Q: What does one-shot HSE06 on r²SCAN+rVV10 orbitals and geometries give for an M-phase (P21/c) Hf₀.₅Zr₀.₅O₂ (010) film with 6 layers of metal ions and vacuum on both sides (clean surfaces, Hf and Zr occupying alternate lattice planes) (remark: not checked against measurements)?
A: The surface energy (mean of both faces) is 1.36 J m-2 and the excess energy over the monoclinic bulk crystal (space group P21/c) is 374.6 meV per cation.

Task: estimate the rev-vdW-DF2 result for Ru(OH)(ads) on Ru(101̄1).
Answer: q_Bader(ads) -0.08 e, ΔΦ upon adsorption (1 adsorbate per 0.93 nm²) -0.08 eV and highest adsorbate normal-mode frequency (harmonic approximation) 3644 cm^-1

Task: estimate the ωB97M-V//ωB97X-D3(BJ) result for loss of NH₂⁺ from gaseous Si(NH₂)₂⁺ to leave neutral Si(NH₂) (remark: not checked against measurements).
Answer: dissociation energy D_0 7.16 eV

Task: estimate the ωB97M-V/SMD//B3LYP-D4 result for the aqueous oxidation of the Si-P bond of SiH2(OH)-PH2 (a cluster model of phosphorus-doped silicon) by peracetic acid (stepwise oxidation mechanism, 3 additional explicit waters, etchant concentration 1 mol/L) (remark: this method missed its lab check; the change with temperature is unreliable; B3LYP-D4 and ωB97M-V disagree, so the saddle may be misplaced).
Answer: Δ‡G at 80 °C (greatest increase from the reactants or any preceding local minimum) 102.8 kJ/mol and log10(k_Eyring/s⁻¹) per bond at 80 °C with 1 mol/L etchant -2.3

Task: estimate the RPBE on rescaled rev-vdW-DF2 geometries result for S_Rh in RhAl(110) (Al/Rh-terminated, site depth 4.3 Å) (remark: the same calculation in rev-vdW-DF2 missed its lab check on pure metals).
Answer: substitution energy ΔE_sub (S reservoir: H₂S gas minus H₂, Rh reservoir: solid Rh) 4.12 eV

Q: What does HSE06 on r²SCAN geometries give for an O atom (bonded to 2 In and 2 Zn; 2.90 Å from the defect) at an O vacancy (charge 0; the missing O was bonded to 1 In, 1 Ga and 2 Zn; nearest metals Ga at 1.7 Å, Zn at 1.7 Å, In at 1.8 Å, Zn at 2.3 Å and In at 3.4 Å) in amorphous In-Ga-Zn-O (In:Ga:Zn = 1:1:2) (remark: such values missed their lab check; a learned potential made the glass)?
A: The ¹⁷O quadrupolar coupling constant C_Q is -2.58 MHz.

Task: estimate the r2SCAN meta-GGA result for an In atom (bonded to 5 O at 2.08 to 2.21 Å) in indium zinc oxide (amorphous, 1 In per 1 Zn) (defect-free, melt-quenched sample 1) (remark: such values missed their lab check, which had only other elements; a learned potential made the glass).
Answer: ¹¹⁵In quadrupole coupling C_Q (eQV_zz/h) 341 MHz and asymmetry ηQ of the quadrupole coupling tensor 0.27

Task: estimate the r²SCAN+rVV10 result for the reaction C(CH3)3* → H* + CH2C(CH3)2(g) (β-hydride elimination; the group's β H atom goes to a surface Si atom that is two bonds from its site) at the two atoms of one dimer (Si-C(CH3)3 and Si-H) on otherwise clean Si(001)-2×1 (2.36 nm² cell) (remark: not checked against measurements; a state with two lone dangling bonds may have a lower, spin-polarized form).
Answer: E_rxn to fully separated products 1.72 eV, ΔE_rxn (adsorbed products, before desorption) 0.76 eV and desorption energy of the volatile product 0.96 eV

Task: estimate the PBE0-D3(BJ)//ωB97X-D3(BJ) result for the gas-phase dissociative ionization e⁻ + TaCl4(dmp) → TaCl3(dmp)⁺ + Cl + 2 e⁻ (dmp: 3-dimethylaminopropyl) (remark: not checked against measurements).
Answer: Eth (thermochemical, 0 K) 9.80 eV

Q: What does CCSD(T)//ωB97X-D3(BJ) give for the gas-phase dissociative electron attachment e⁻ + SiCpCl → SiCp + Cl⁻ (remark: not checked against measurements)?
A: The Eth (thermochemical, 0 K) is 0.96 eV.

Q: What does r2SCAN meta-GGA give for Be at the Ga position paired with interstitial H (Be_Ga–Hᵢ) in β-Ga₂O₃ (charge 0, at a 4-fold site of Ga, Cs symmetry, local vibrational mode: the highest of 3, mainly a stretch of O-H)?
A: The 1D anharmonic fundamental frequency along this mode is 3501 cm^-1, the anharmonic first-overtone frequency is 6826 cm^-1, the anharmonic fundamental frequency with H replaced by D is 2580 cm^-1, the anharmonic isotopic frequency ratio ν_H/νD is 1.357 and the percentage change in wavenumber from harmonic to anharmonic is -4.6 %.

Q: What does ωB97X-D3(BJ) give for an intermediate of the gas-phase ligand exchange Ni(acac)2 + BH3 → NiH(acac) + BH2OC(CH3)(CHC(CH3)(O)) (triplet, with both the old and the new bonds; acac: acetylacetonate)?
A: The bond length d_Ni–B of the additional bond between the two reacting species is 2.52 angstrom, the MBO of the extra Ni–B bond between the two reactants is 0.16, the sum of Hirshfeld atomic charges Σq over the fragment from reactant 1 is 0.27 e and the excess of spin-up over spin-down electrons on the first reactant's atoms is 1.95.

Task: estimate the ωB97X-D3(BJ) result for the gas-phase association complex of HfCl₄ and Si(OH)(CH₃)(OSiH₃)₂ preceding formation of Hf(OSi(CH₃)(OSiH₃)₂)Cl₃ with loss of HCl (singlet; second reactant: a molecular model of a silanol beside a methyl; surface modeled: a low-k organosilicate).
Answer: entropy difference ΔS vs. free reactants (298 K, 1 bar) -205.6 J/(mol K), bond length d_Hf–O of the additional bond between the two reacting species 2.33 angstrom, MBO of the extra Hf–O bond between the two reactants 0.27 and sum of Hirshfeld atomic charges Σq over the fragment from reactant 1 -0.29 e

Q: What does RPBE ΔSCF on r²SCAN+rVV10 geometries give for a Ru atom (in C5H5Ru; bonded to 5 C, and to 4 Mo of the surface) of the adsorbed product of the step RuCp2 → Ru(C5H5)* + C5H5* on adsorbate-free Mo(110) (coverage 0.89 × 10¹⁴ cm⁻²) (remark: its lab check passed, but had no case like this; its calibration, in a metal, may not carry over; the product may have lower forms; less sure for a transition metal in a compound)?
A: The Ru 3d5/2 binding energy (referenced to the Fermi level, calibrated to one measured line) is 279.57 eV.

Q: What does r²SCAN on r²SCAN+rVV10 geometries give for 2H-WS2 (P63/mmc) with Br on 1% of the S sites (3.7×10²⁰ cm⁻³) (bulk layered crystal, periodic array of neutral dopants, at the undoped r2SCAN+rVV10 lattice, no spin-orbit coupling) (remark: not checked against measurements; its carriers are neither clearly free nor bound)?
A: The conduction band velocity normalized to the undoped band's at the level one electron per dopant would reach (corrected for the dopant array's band folding) is 0.79, the Bloch spectral weight of the unfolded CB where EF would lie if each dopant donated one electron is 61 %, the Br contribution to the conduction band at the energy reached by filling it with one electron per dopant is 4.8 % and the site-projected conduction-band weight (replaced atom, before doping, at the level reached with one electron per dopant) is 0.3 %.

Q: What does DFT (PBEsol) give for the tetragonal (P42/nmc) phase of Hf₀.₅Zr₀.₅O₂ doped with Sb on 18.8% of cation sites, with 4.69% of the O sites vacant for charge compensation (0 GPa, Hf₁₃Zr₁₃Sb₆O₆₁ quasirandom supercell, single configuration) (remark: not checked against measurements; the tetragonal cell is distorted, and is tetragonal only on average)?
A: The calculated band gap Eg (counting any defect levels) is 2.65 eV.

Q: What does LC-ωPBE-D3(BJ)/SMD//B3LYP-D4 give for the aqueous cleavage of the Si-O bond of Si(OSiH3)2(CH3)-OSiH3 (a cluster model of a low-k organosilicate) by acetic acid (3 further explicit waters, etchant at 1 mol/L, an alternative to the lowest path found, associative path) (remark: this method missed its lab check)?
A: The Δ‡G at 25 °C (greatest increase from the reactants or any preceding local minimum) is 102.6 kJ/mol.

Task: estimate the harmonic transition-state theory on r²SCAN+rVV10//rev-vdW-DF2 result for RuO₃(OH)* + H* → RuO₃* + H₂O* on Ru/Si-terminated CsCl-type RuSi(110) (remark: the same calculation in rev-vdW-DF2 missed its lab check on barriers; the saddle is only one stage's, and another may be higher; DFT didn't follow the whole path; a reactant or product has no intact minimum).
Answer: log10(kf/s⁻¹) at 200 °C, per site at unit coverages -8.2, log10(kf/s⁻¹) at 300 °C, per site at unit coverages -4.4 and log10(kf/s⁻¹) at 400 °C, per site at unit coverages -1.8

Q: What does r²SCAN on HSE06 geometries give for Y at the Si position (YSi) in beta-Si₃N₄ (charge -2, spin 1/2, about Cs symmetry, nucleus: Y with 5 N at 2.11 to 2.75 Å, part of the defect and with the most spin) (remark: hardly checked against measurements for such a metal; this charge is never the stable one; the orbital term is left out, and may be large; the isotropic part lacks core polarization)?
A: The A_iso(⁸⁹Y) is -15.4 MHz and the anisotropic ⁸⁹Y hyperfine parameter b (A∥ = a + 2b) is -6.23 MHz.

Task: estimate the r2SCAN meta-GGA result for Si at the Hf position paired with interstitial H (Si_Hf–Hᵢ) in ferroelectric orthorhombic HfO₂ (charge +1, C1 symmetry, local vibrational mode: the highest of 2, mainly a stretch of O-H) (remark: rough, as the stretch pulls hard on its neighbours).
Answer: harm. freq. 3446 cm^-1, harmonic wavenumber with deuterium substituted for the hydrogen atom of the defect 2506 cm^-1 and harmonic LVM frequency with one ¹⁶O located 0.98 Å from the defect H replaced by ¹⁸O 3436 cm^-1

Q: What does ωB97M-V//PBE0-D3(BJ) give for the gas-phase reaction AlMe2(NEtMe) → AlMe(NEtMe) + Me (remark: not checked against measurements)?
A: The BDE at 298 K is 362.5 kJ/mol, the ΔrG (298 K, 1 bar) is 317 kJ/mol, the ΔrG (500 K, 1 bar) is 285 kJ/mol and the ΔrG (700 K, 1 bar) is 252 kJ/mol.

Q: What does r²SCAN on r²SCAN+rVV10 geometries give for reacted acetic acid (split into C2H3O2 (on Zr) and H (on O)) on bare monoclinic-phase ZrO₂ (1̄11) substrate (coverage 0.75 × 10¹⁴ cm⁻²) (remark: other products may be lower)?
A: The change in the vacuum energy level from the adsorbate-free to the adsorbate-covered surface is -0.57 eV.

Task: estimate the r²SCAN with semicore states result for a Zn atom (bonded to 4 O at 1.90 to 2.03 Å) in gallium zinc oxide (amorphous, 1 Ga per 5 Zn) (defect-free, melt-quenched sample 1) (remark: such values missed their lab check; a learned potential made the glass).
Answer: QCC C_Q for Zn-67 -25.6 MHz

Q: What does HSE06-D3(BJ)//r²SCAN+rVV10 give for the reaction O-H* + SiMe3(NMe2) → O-SiMe3* + HNMe2 (first ligand exchange) on OH-terminated amorphous InGaZnO₄ (6.9 OH/nm²) (1.16 nm² simulation cell) (remark: not checked against measurements; one patch of a glass that a learned potential made)?
A: The reactant adsorption energy (negative if bound) is -1.07 eV, the reaction energy ΔE, separated reactants → separated products is -0.99 eV, the reaction energy for the lowest-energy site found, between separated reactants and separated products is -1.12 eV, the energy of reaction from isolated reactants to adsorbed products, before any product desorbs is -1.57 eV and the desorption energy of the volatile product is 0.58 eV.